Simulation summary

AuCuRhY (Pmmm) by vdW-DF3-opt2 => mean density of states in a window of roughly ±0.2 eV centred on E<sub>F</sub> 0.132 states/eV per atom
δ′-niobium(III) nitride (P6<sub>3</sub>/mmc), +1.5% [1-100] uniaxial strain, lateral dimensions fixed by hybrid DFT (HSE06) => mean density of states in a window of roughly ±0.2 eV centred on E<sub>F</sub> 0.132 states/eV per atom, strain energy E<sub>s</sub> 4.885 meV/atom, axial stress under uniaxial loading (tensile positive) 9.730 GPa
Ba<sub>2</sub>HgNi (R3m) by r2SCAN+rVV10 => mean density of states in a window of roughly ±0.2 eV centred on E<sub>F</sub> 0.848 states/eV per atom, average v<sub>F</sub> 3.047 10⁵ m/s
CoMgZr (Cmcm), at a pressure of 9 GPa by DFT-LDA => mean density of states in a window of roughly ±0.2 eV centred on E<sub>F</sub> 0.606 states/eV per atom
Ni2Si (Fm-3m), on the lattice of Ir2Si by DFT (PBEsol) => mean density of states in a window of roughly ±0.2 eV centred on E<sub>F</sub> 0.809 states/eV per atom, average v<sub>F</sub> 3.965 10⁵ m/s, largest local spin magnetic moment μ<sub>spin</sub> 0.000 μB, isotropically averaged Drude plasma energy 5.726 eV, ρ<sub>0λ</sub> averaged over transport directions 7.379 10⁻¹⁶ Ω m² [measured: unstrained Ni2Si (Pnma): plasma energy 2.4 eV (optical)]
SrIrGe3 (I4mm) by DFT-LDA => mean density of states in a window of roughly ±0.2 eV centred on E<sub>F</sub> 0.333 states/eV per atom
LaPRh (P-6m2) by HSE03+SOC => mean density of states in a window of roughly ±0.2 eV centred on E<sub>F</sub> 0.521 states/eV per atom, average v<sub>F</sub> 5.238 10⁵ m/s
L12 NbRh<sub>3</sub> by HSE12 => mean density of states in a window of roughly ±0.2 eV centred on E<sub>F</sub> 0.310 states/eV per atom, average v<sub>F</sub> 7.523 10⁵ m/s
N<sub>3</sub>ScTi<sub>2</sub> (Immm) by AM05 => mean density of states in a window of roughly ±0.2 eV centred on E<sub>F</sub> 0.342 states/eV per atom
Cd<sub>3</sub>Pb<sub>2</sub>Si<sub>2</sub>Sr<sub>2</sub>Zn (C2) by DFT (r2SCAN) => mean density of states in a window of roughly ±0.2 eV centred on E<sub>F</sub> 0.387 states/eV per atom
CHf<sub>3</sub>N<sub>3</sub>Ru (Pm-3m) by SG4 => mean density of states in a window of roughly ±0.2 eV centred on E<sub>F</sub> 0.404 states/eV per atom
CuPd (P-6m2) by hybrid DFT (HSE06) => mean density of states in a window of roughly ±0.2 eV centred on E<sub>F</sub> 0.332 states/eV per atom, average v<sub>F</sub> 8.051 10⁵ m/s
CuGaV<sub>2</sub> (Pmmm) by DFT-LDA => mean density of states in a window of roughly ±0.2 eV centred on E<sub>F</sub> 0.873 states/eV per atom, average v<sub>F</sub> 2.907 10⁵ m/s
Au<sub>2</sub>Cd<sub>3</sub> (R-3m) by DFT (r2SCAN) => mean density of states in a window of roughly ±0.2 eV centred on E<sub>F</sub> 0.297 states/eV per atom
Mo<sub>2</sub>Si<sub>2</sub>TiZr (P4mm) by DFT (r2SCAN) => mean density of states in a window of roughly ±0.2 eV centred on E<sub>F</sub> 0.600 states/eV per atom
GeNNiSr (P4/nmm) by r2SCAN+rVV10 (remark: doubtful) => mean density of states in a window of roughly ±0.2 eV centred on E<sub>F</sub> 0.262 states/eV per atom